AlN, Si-Ti pair (SiAl–TiAl), charge 0, spin 1, about C1 symmetry, nucleus: Al with 4 N at 1.83 to 1.97 Å, 3.14 Å from the atom with the most spin; r²SCAN on HSE06 geometries (remark: the isotropic part lacks core polarization); isotropic ²⁷Al hyperfine coupling a: 8.64 MHz; axial ²⁷Al hyperfine coupling b (A∥ = a + 2b): 0.64 MHz